First-principles data

| Formula | Symmetry | Case | Functional | Remark | Net moment [μB/atom] |
|---|---|---|---|---|---|
| (10-10) PtNi3 surface | R-3m, #166 | 4.5-Å-thick slab | LDA | - | 0.63 |
| L10 MnAl | - | - | SOGGA | - | 1.20 |
| Cr4AgZnTe4Se4 | Imm2, #44 | - | WC | - | 0.81 |
| (100) Co3Pd surface | I4/mmm, #139 | 3.6-Å-thick slab | r2SCAN | - | 1.59 |
| Fe3Ir | R-3m | (0001) surface, 3.4 Å film | r2SCAN | - | 2.38 |
| Zn2Al2InMnS8 | C2/m, #12 | - | OFR2 | - | 0.29 |
| H2CoO2 | P-3m1 | sheet, 3 layers | LDA | - | 0.60 |
| SmRh2Ge2 | I4/mmm | (100) surface, 4.1 Å film | HSE06 | - | 1.18 |
| zircon-type TmVO4 | - | - | PBEsol+SOC | - | 0.30 |
| Pt3Ni | I4/mmm | (100) surface, 7.7 Å film | r2SCAN | - | 0.46 |
| MnFeGe | Pmmn | - | LDA | - | 1.59 |
| YNpSb2 | P4/mmm, #123 | - | MS1 | - | 0.97 |
| Ti4Ag3Au3 | Cmmm, #65 | - | r2SCAN | - | 0.38 |
| CoNiCu | P4/nmm, #129 | - | r2SCAN | - | 0.79 |
| (10-11) Co4Cu surface | R-3m, #166 | 8.5-Å-thick slab | r2SCAN | - | 1.49 |
| Y2MnAsO8 | I-4m2, #119 | - | LDA | - | 0.17 |
| USbAs | P4/nmm, #129 | - | PBEsol | - | 0.47 |
| Ba3CaRu4O12 | Amm2, #38 | - | r2SCAN | doubtful | 0.40 |
| Zr3TiFe2As3 | Amm2, #38 | - | r2SCAN | - | 0.51 |
| Pd2NiAu | P4/mmm | (110) surface, 7.9 Å film | HSE12 | doubtful: the cells may be in different spin or electronic states, so their differences needn't come from the stated change | 0.48 |
| MnRhPtAl | F-43m | (110) surface, 6.4 Å film | r2SCAN | - | 1.19 |
| DyTiGe | - | film with its surfaces parallel to the (001) planes, ≈8 Å thick, Dy → Sc substitution at the outermost Dy sites | rev-vdW-DF2+U | - | 0.00 |
| Ti4Fe2As3 | Amm2, #38 | - | PBEsol+SOC | - | 0.30 |
| (10-10) CoPt2Ni3 surface | P-3m1, #164 | 6.8-Å-thick slab | LDA | - | 0.78 |
| Ce2GeCl2 | P-3m1 | - | HSE06+D3(BJ) | - | 0.40 |
| (100) BaMnAs2O8 surface | C2/m, #12 | 4.0-Å-thick slab | r2SCAN+rVV10 | not the ground state | 0.08 |
| (010) Fe11Si surface | Cmmm, #65 | 17.7-Å-thick slab | rMS-RPBEl | - | 2.11 |
| (010) Ti2VSi2Ge surface | Cmmm, #65 | 6.4-Å-thick slab | optB88-vdW | - | 0.08 |
| (101) Co2Al3 surface | I4/mmm, #139 | 8.6-Å-thick slab | v2-sregTM | - | 0.27 |
| GdIn | R-3m, #166 | - | PBEsol+SOC | - | 3.55 |
| Pt7Ni2 | - | film with its surfaces parallel to the (11-20) planes, film thickness ~7 Å, {211}-oriented with respect to the parent cubic axes, Ir in place of the outermost Pt | PBEsol | - | 0.23 |
| (100) CaCoMnGe2 surface | I-4m2, #119 | 3.9-Å-thick slab | GAM | - | 0.93 |